DFT results

formula; space group; case; theory; remark; result
AlAs; F-43m; in tension along [211], other stresses relaxed; HSE06 on r2SCAN geometries; on a coarse k-mesh that may miss the band edges; band gap at the r2SCAN maximum stress 0.78 eV
trigonal S2Zr; P-3m1; 1T polytype, in shear on (0001) along [1-100], other stresses relaxed; r2SCAN+rVV10; "the indices depend on the axes' setting, which may be turned 180° about c from the usual one; on a k-mesh that may miss the band edges"; "computed E_gap (shear strain = 0%) 1.17 eV; computed E_gap (shear strain = 1.4%) 1.16 eV; computed E_gap (shear strain = 3.5%) 1.15 eV; computed E_gap (shear strain = 7%) 1.13 eV; computed E_gap (shear strain = 8.8%) 1.11 eV; computed E_gap (shear strain = 10.5%) 1.10 eV"
PbS; Fm-3m; cleavage on the (111) plane, cut between atomic planes 1.73 Å apart, with Pb outermost on one side and S on the other; DFT (r2SCAN); on a k-mesh that may miss the band edges; "computed band gap at a rigid opening of 0.15 Å 0.87 eV; computed band gap at a rigid opening of 0.3 Å 0.90 eV; computed band gap at a rigid opening of 0.45 Å 0.84 eV; computed band gap at a rigid opening of 0.6 Å 0.72 eV; computed band gap at a rigid opening of 0.8 Å 0.54 eV; computed band gap at a rigid opening of 0.95 Å 0.40 eV"
CaO; Fm-3m; in tension along [110], other stresses relaxed; HSE06 on r2SCAN geometries; "past the first instability in r2SCAN; on a coarse k-mesh that may miss the band edges"; band gap at the r2SCAN maximum stress 3.54 eV